Simulation summary

Calculations on Pd₈Zn₃P₂ (Cmmm) with r2SCAN yield an interband ε2 at 3 eV of 12 and an interband ε2 at 5 eV of 5.6.